First-principles data

Task: estimate the SOGGA result for orthorhombic EuS₂ (space group Immm).
Answer: density of states within about 0.4 eV of the Fermi level 1.489 states/eV per atom, spin polarisation near the Fermi level 95.68 % and largest spin moment on one atom 6.227 μB

Q: What does HSE06+D3(BJ) give for triclinic CdVO₃ (space group P1̄)?
A: The energy of formation is -1.86 eV/atom.

Q: What does DFT-LDA give for the (010) facet of monoclinic lead sulphite (space group P2₁/m) (10.6 Å thick)?
A: The electron affinity is 3.44 eV.

Task: estimate the r2SCAN meta-GGA result for a neutral missing boron atom (v_B) in rhombohedral Ga₄BP₅ (space group R3m) (40-atom supercell) (remark: doubtful: the result may have an error that comes from the set-up or the analysis).
Answer: mean outward shift of the defect site's first shell of neighbours -0.451 Å